Simulation summary

Calculations on SnSi11 [Cm] (-2.25% uniaxial strain along [001]) with PBE (remark: doubtful) yield a me* of 0.27 m₀.

With PBE, we obtain for ZrSnHf2Si2O12 [C2] (-3% uniaxial strain along [010], other dimensions held) a me* of 0.86 m₀.